Compound & Space group & Method & Result \\
\hline
La2 S2 Te1 & P-3m1, #164 & r²SCAN & G_Hill 24.51 GPa; polycrystalline Young's modulus (Hill) 64.33 GPa; C11 88.57 GPa; C12 50.73 GPa; C13 40.19 GPa \\
Ni4In2SnSb & Pm & MACE-MPA-0 (machine-learned potential) & G_Hill 36.66 GPa; polycrystalline Young's modulus (Hill) 98.40 GPa; VRH Poisson's ratio 0.342; v_L (polycrystal) 4.149 km/s; polycrystalline transverse sound velocity 2.033 km/s; θ_D from the mean sound velocity 267.0 K \\